AgPtPd2 (Pmmm) was studied in rev-vdW-DF2, where its calculated density equals 13.76 g/cm^3, its E_hull (compound itself excluded from the hull) equals 39 meV atom⁻¹ and its total density of states (TDOS) at EF equals 1.60 per eV per atom.

Within DFT-r2SCAN, ScTe5 (P-1) is found to have a calculated density of 5.63 g/cm^3, an E_hull (compound itself excluded from the hull) of 72 meV atom⁻¹ and a cohesive energy (E_coh) of 3.09 eV/atom.